rubidium aluminate (Fd-3m) by r²SCAN shifted to the HSE06 gap -> long-wavelength index of refraction 1.61, ε∞ 2.60, index of refraction n for 589 nm light 1.63, Abbe number Vd 56, direct absorption edge (α = 1 μm⁻¹) 6.39 eV, calculated E_onset − Eg 1.30 eV
silver bismuth tungstate (C2/m) by r²SCAN shifted to the HSE06 gap -> long-wavelength index of refraction 2.26, ε∞ 5.11, index of refraction n for 589 nm light 2.34, optical birefringence (λ → ∞) 0.104, 589 nm birefringence 0.124, Abbe number Vd 22
C10H10F2S2 (P-1) by r²SCAN+rVV10 shifted to the HSE06 gap -> long-wavelength index of refraction 1.79, ε∞ 3.19, index of refraction n for 589 nm light 1.82, optical birefringence (λ → ∞) 0.196, 589 nm birefringence 0.213, Abbe number Vd 28
strontium gadolinium chromium oxide (SrGdCrO4) (I4mm) by r²SCAN+U shifted to the HSE06 gap -> long-wavelength index of refraction 2.06, ε∞ 4.26, index of refraction n for 589 nm light 2.11, optical birefringence (λ → ∞) 0.043, 589 nm birefringence 0.044, Abbe number Vd 35